First-principles data

With HSE06 on r2SCAN geometries, we obtain for a Zn atom (bonded to 4 O; 3.61 Å from the defect) at an O vacancy holding two H (charge 0; as two H on metals; the missing O was bonded to 1 Ga and 2 Zn; nearest metals Zn at 1.5 Å, Zn at 2.7 Å, Zn at 2.8 Å, Zn at 3.5 Å and Ga at 3.5 Å) in amorphous InGaZnO4 (remark: such values missed their lab check; a learned potential made the glass; the structure isn't a minimum in HSE06; includes a lasting rearrangement of the glass) a ⁶⁷Zn quadrupolar coupling constant C_Q of 26.3 MHz.